{"compound": "Al:HfO2 (polar Pca2_1, 12.5% cation substitution, adjacent cation planes ⊥ a filled in sequence, compensating vacancies on 3.12% of O sites)", "system": "stress-free, Hf28Al4O62 cell, lowest unconstrained path found for polarization reversal in 32 formula units", "method": "r²SCAN+rVV10", "volume per cation site (at the transition state) [Å³]": 33.26, "calculated band gap (at the transition state) [eV]": 4.72}
{"compound": "Zr2Al2O7 (amorphous)", "system": "one He atom, at one cell's lowest site, centred 2.54 Å from the nearest atom of the undisturbed glass, closest contact He to O 2.57 Å", "method": "r²SCAN on r²SCAN+rVV10 geometries", "remark": "not checked against measurements; a learned potential made the glass", "solution energy (from the free gas, negative if bound) [eV]": 0.23}
{"compound": "germanium-doped Hf0.5Zr0.5O2 in the polar Pca2_1 phase, Ge on 6.25% of cation sites", "system": "stress-free, one quasi-random Hf15Zr15Ge2O64 cell, single domain, axis 1 the long one and 3 along the polarization as counted from fluorite", "method": "DFT-HSE06", "remark": "not checked against measurements", "elastic constant C11 [GPa]": 258, "elastic constant C22 [GPa]": 388, "elastic constant C33 [GPa]": 388, "elastic constant C23 [GPa]": 131, "elastic constant C13 [GPa]": 67, "elastic constant C12 [GPa]": 103}
{"compound": "Ruddlesden-Popper Sr3Ti2O7 with 1 Pb for Sr in 2 formula units", "system": "stress-free, space group P1, the ideal Ruddlesden-Popper cell's axes a ≤ b", "method": "r²SCAN+rVV10", "remark": "this method missed its lab check; the cell is polar, so this may be a frozen ferroelectric's response", "soft-mode frequency along a [cm-1]": 63, "soft-mode frequency along b [cm-1]": 112, "soft-mode frequency along c [cm-1]": 184, "soft-mode share of the ionic permittivity along a": 0.11, "soft-mode share of the ionic permittivity along b": 0.28, "soft-mode share of the ionic permittivity along c": 0.26}
{"compound": "W (110), bare", "system": "reaction Mo(NtBu)2(NMe2)2 → Mo(NtBu)2(NMe2)* + NMe2* (Mo(NtBu)2(NMe2)2 = bis(tert-butylimido)bis(dimethylamido)molybdenum) at a full inhibitor layer of (dimethylamino)trimethylsilane (bound by SiMe3(NMe2) → SiC5H14N* + ½ H2; 2.0 per nm²), 1.48 nm² cell", "method": "r²SCAN+rVV10", "remark": "an unconfirmed saddle; the inhibitors move aside, over an unknown barrier", "Bader charge of the reacting W atom at the transition state [e]": 0.20, "Bader charge of the reacting Mo atom at the transition state [e]": 2.06, "Bader charge of the reacting N atom at the transition state [e]": -1.15}
{"compound": "aluminum–argon neutral-atom pair in isolation", "system": "lowest electronic state found, head-on collision, by centre-of-mass energy", "method": "scalar-relativistic ωB97M-V", "remark": "not checked against measurements", "distance of closest approach (at 1 eV) [Å]": 2.234, "distance of closest approach (at 3 eV) [Å]": 1.877, "distance of closest approach (at 10 eV) [Å]": 1.529, "distance of closest approach (at 30 eV) [Å]": 1.244, "distance of closest approach (at 100 eV) [Å]": 0.920, "distance of closest approach (at 300 eV) [Å]": 0.636}
{"compound": "amorphous InGaZnO with metal composition In:Ga:Zn = 1:1:2 in atomic ratio", "method": "DFT-r2SCAN", "remark": "a learned potential made the glass", "electronic dielectric constant": 4.01, "density [g/cm³]": 5.67}
{"compound": "BN monolayer on a polar CuBiP2Se6 monolayer", "system": "√7×√7 on 1×1 cells, rotated by 19°, the polar layer strained to fit, as the polar layer's dipole switches from away from BN to toward it", "method": "HSE06-D3(BJ) on r²SCAN+rVV10 geometries", "remark": "not checked against measurements", "change in the electrostatic potential step (vacuum above minus below) [V]": 0.575}
{"compound": "Mo3Si (trimolybdenum silicide)", "space_group": "Pm-3n", "system": "off-center H on the Si site", "method": "RPBE", "remark": "not checked against measurements", "formation energy relative to that of H's most stable site (extreme Mo-rich limit, where a native defect costs no energy) [eV]": 0.25, "formation energy relative to that of H's most stable site (extreme Si-rich limit, where a native defect costs no energy) [eV]": 2.86, "formation energy relative to that of H's most stable site (chemical potentials midway between their two extremes) [eV]": 1.56}
{"compound": "InAs (indium(III) arsenide)", "system": "Sb_In, charge +2, no free-carrier scattering, 1e20 defects/cm³", "method": "PBEsol (partly with r²SCAN force constants) + T-matrix and Boltzmann transport", "remark": "the same calculation in r2SCAN missed its lab check on dopants that give free carriers; the defect's scattering is probably a little low; the host's gap nearly or wholly closes in this functional", "mean phonon-defect scattering rate (0.5 THz) [ns⁻¹]": 0.014, "mean phonon-defect scattering rate (1 THz) [ns⁻¹]": 1.2, "mean phonon-defect scattering rate (1.5 THz) [ns⁻¹]": 50, "mean phonon-defect scattering rate (2 THz) [ns⁻¹]": 38}
{"compound": "bare, unpassivated (-111) surface of the monoclinic polymorph of ZrO2", "system": "Cl atom (in Cl2Hf; bonded to Hf, and to Zr of the surface) of the adsorbed product of the step HfCl3* → HfCl2* + Cl* (earlier: HfCl4 dissociates at its bond to Cl), coverage 0.75 per nm²", "method": "r²SCAN ΔSCF on r²SCAN+rVV10 geometries", "remark": "not checked against measurements; the product may have lower forms", "core-level Cl 2p3/2 binding-energy shift (relative to Cl bonded to Hf in gaseous HfCl4) [eV]": -2.14, "initial-state part of the Cl 2p3/2 shift (relative to Cl bonded to Hf in gaseous HfCl4) [eV]": -0.84, "final-state (screening) part of the Cl 2p3/2 shift (relative to Cl bonded to Hf in gaseous HfCl4) [eV]": -1.30}
{"compound": "the aqueous cleavage of the B-O bond of [B(OH)3-OSiH3]⁻ (a cluster model of borosilicate glass) by HF with H3O⁺", "system": "3 further explicit waters, etchant at 1 mol/L, its parts already together, dissociative path", "method": "r²SCAN-D4/SMD//B3LYP-D4", "remark": "this method missed its lab check; the change with temperature is unreliable", "log10 of the Eyring rate per bond in s⁻¹ (80 °C, 1 mol/L of preassociated etchant)": 8.5}